Calculated properties

Task: estimate the hybrid DFT (HSE06) result for a tantalum-for-hafnium substitution (4-fold site) in Hf2Ti6C5 (Cm) (1 in every 4 substituted).
Answer: substitution energy E_sub -0.19 eV

Q: What does DFT (PBEsol) give for a neutral cadmium vacancy defect (site 2 of 3) in Cd6S5Se (P31m) (supercell size: 36 atoms) (remark: doubtful)?
A: The total spin magnetic moment of the cell is 0.498 μB and the maximum local spin moment is 0.129 μB.

Q: What does DFT-LDA give for the (110) surface of SnGe3 (Pmm2) (10.6 Å film, hydrogen-capped) (remark: doubtful: it includes the strain energy of another functional's geometry)?
A: The surface energy referenced to the bulk and molecular H2 is 0.207 J m⁻².

Task: estimate the DFT (r2SCAN) result for Au3TaS4 (P-43m).
Answer: cell volume per atom 26.1 A^3/atom

Task: estimate the rev-vdW-DF2 result for the TaRh2 (010) surface (Cmmm) (17.9 Å thick film).
Answer: DOS near EF (about ±0.2 eV) 0.564 states/eV per atom

Q: What does r²SCAN+D3(BJ) give for the LaAuS2 (010) surface (C2/m) (11.5 Å thick film)?
A: The surface energy γ is 0.69 J m⁻².

Task: estimate the DFT (r2SCAN) result for a neutral B interstitial in Pt3CuAl6 (P3m1) (40-atom cell).
Answer: maximum host-atom displacement 0.421 Å

Task: estimate the DFT (PBEsol) result for the Sc2PdGa3 (10-10) surface (P63/mmc) (9.1 Å thick film).
Answer: work function Φ 3.53 eV

Task: estimate the DFT (PBEsol) result for Cu2Al2STe3 (C2).
Answer: electron effective mass 0.16 mₑ

Q: What does TASK give for an iron-for-lead substitution in alpha-PbO2 (1 in every 8 substituted) (remark: doubtful: the moment doesn't fit the electron count, so bands are partly filled on this k-mesh)?
A: The total spin magnetic moment of the cell is 3.695 μB and the maximum local spin moment is 3.292 μB.

Task: estimate the PET-OMat-S (machine-learned potential) result for Cr6N2AsP (I-42m).
Answer: polycrystalline shear modulus in the Voigt-Reuss-Hill approximation 100.9 GPa, VRH Young's modulus 257.1 GPa, frequency of the highest optical mode at Γ in the computed cell 621.0 cm⁻¹, enthalpy of mixing ΔH_mix from the I4/mcm end members Cr3NAs and Cr3NP -1.062 meV atom⁻¹, νH 0.274 and vL (polycrystal) 6.892 km/s

Task: estimate the MACE-MPA-0 (machine-learned potential) result for MoPt5 (Cmmm).
Answer: lowest q = 0 optical phonon frequency ν_opt (minus sign if imaginary) 90.52 cm⁻¹

Task: estimate the hybrid DFT (HSE06) result for a sheet of CoSeS (P3m1) (2 layers).
Answer: calculated bandgap energy 0.00 eV

Q: What does DFT (PBEsol) give for Ga substituting for Ti in TiSi2C3 (P3m1) (1 in 9)?
A: The substitution energy E_sub is 2.07 eV.

Task: estimate the PET-OMat-S (machine-learned potential) result for the Y3NbRu4 (110) surface (P4/mmm) (11.6 Å thick film).
Answer: surface energy γ 1.50 J m⁻²

Task: estimate the SOGGA11 result for a mercury-for-indium substitution in LaPd6In (P4/mmm) (1 in every 4 substituted).
Answer: substitution energy E_sub 1.18 eV

Task: estimate the r²SCAN+SOC result for the Ba2PdGe (11-20) surface (R3m) (6.7 Å thick film) (remark: doubtful: it includes the strain energy of another functional's geometry).
Answer: surface energy γ 0.58 J m⁻²

Q: What does r²SCAN+D3(BJ) give for a neutral tellurium vacancy defect (site 3 of 4) in Pt5PdTe12 (C2/m) (36-atom host supercell, chemical potentials taken from the elemental phases)?
A: The ΔEf is 1.93 eV.

Q: What does DFT (PBEsol) give for Au3AgCu2 (P4/mmm)?
A: The lowest q = 0 optical phonon frequency ν_opt (minus sign if imaginary) is 54.17 cm⁻¹.

Task: estimate the optPBE-vdW result for a mercury-for-silver substitution in chalcopyrite AgAlS2 (1 in every 8 substituted) (remark: doubtful: it includes the strain energy of another functional's geometry).
Answer: substitution energy E_sub 1.31 eV

Task: estimate the DFT (PBEsol) result for the neutral strontium self-interstitial in Sr2Cu4ZnSi3 (P-4m2) (supercell size: 30 atoms).
Answer: DOS near EF (about ±0.4 eV) 0.387 states/eV per atom

Q: What does DFT (r2SCAN) give for In3Ga3Al2P8 (Pmm2)?
A: The unit cell dimension a is 3.973 Å, the cell parameter along the b axis is 7.948 Å and the lattice parameter c is 11.29 Å.

Q: What does DFT (r2SCAN) give for the Ru3Pt2Ni (11-20) surface (P3m1) (5.4 Å thick film)?
A: The work function Φ is 4.80 eV.

Task: estimate the DFT (r2SCAN) result for the La2Rh3Zn (10-10) surface (P63/mmc) (4.8 Å thick film).
Answer: calculated bandgap energy 0.00 eV

Task: estimate the GFN1-xTB (tight binding) result for a neutral Ge vacancy (site 5 of 8) in SnGe8C (Cm) (30-atom cell) (remark: doubtful: the cells may differ in a second way, such as a distortion that only some of them made, so their differences needn't come from the stated change).
Answer: DOS near EF (about ±0.4 eV) 0.324 states/eV per atom

Q: What does DFT (PBEsol) give for a vanadium-for-titanium substitution (site 1 of 4) in Ti4Pt4Ge3Si (R3m) (1 in every 12 substituted)?
A: The total spin magnetic moment of the cell is 1 μB and the maximum local spin moment is 0.991 μB.

Q: What does hybrid DFT (HSE06) give for the Ti5In (10-10) surface (P-62m) (4.4 Å thick film)?
A: The DOS near EF (about ±0.2 eV) is 1.368 states/eV per atom.

Q: What does PET-OMat-S (machine-learned potential) give for Mg5Au3 (I4/mcm) (remark: without LO-TO splitting)?
A: The maximum zone-center phonon frequency (no LO-TO splitting) is 412 cm⁻¹.

Task: estimate the DFT (r2SCAN) result for TiMo3C2N2 (P3m1).
Answer: DOS near EF (about ±0.4 eV) 0.330 states/eV per atom, spin polarization ratio near the Fermi energy -7.43 % and maximum local spin moment 0.468 μB

Q: What does DFT (r2SCAN) give for a neutral iron vacancy defect (12-fold site) in ZrFe6P4 (P-6m2) (33-atom host supercell, chemical potentials taken from the elemental phases)?
A: The ΔEf is 0.81 eV.

Task: estimate the DFT (r2SCAN) result for a neutral antimony vacancy defect in BaCaSb (P4/nmm) (supercell size: 24 atoms).
Answer: DOS near EF (about ±0.4 eV) 1.146 states/eV per atom

Q: What does DFT (PBEsol) give for the (010) surface of CsRbTlBi (Imm2) (15.7 Å film)?
A: The work function Φ is 2.21 eV.